At the r²SCAN level, Pt alloyed with P (T = 650 K) shows a most negative segregation energy of -2.20 eV and a change in crystal volume due to one solute atom of 1.05 Å3.
At the r²SCAN level, Ru in Al at 600 K shows a most negative segregation energy of -0.571 eV and a change in crystal volume due to one solute atom of -7.59 Å3.
At the r²SCAN level, Pt alloyed with H (T = 750 K) shows a most negative segregation energy of -0.618 eV and a change in crystal volume due to one solute atom of 4.03 Å3.